1. OH-terminated α-cristobalite SiO₂(101) with 4.9 single Si-OH groups per nm², band of the O-H stretch of OH bonded to Si (one mode per cell) at the reacting site before the step O-SiMe3* + GaMe3 → O-GaMe2* + SiMe4 (earlier: SiMe3(NMe2) binds at O-H and loses NMe2 as HNMe2), cell area 1.6 nm²: r2SCAN+rVV10 (remark: not checked against measurements) integrated IR absorption intensity per cell, polarised along the surface normal 31 km/mol
2. hydroxyl-terminated α-Al₂O₃(0001) (15.3 μ-OH/nm²), band of the O-H stretch of hydrogen-bonded OH bonded to two Al (the lower in wavenumber of 2 such; 2 modes per cell) at the reacting site before the step O-SiMe3* + TiCl4 → O-TiCl3* + SiMe3Cl (earlier: SiMe3(NMe2) binds at O-H and loses NMe2 as HNMe2), cell area 1.4 nm²: r2SCAN+rVV10 (remark: not checked against measurements) integrated IR absorption intensity per cell, polarised along the surface normal 2.0 km/mol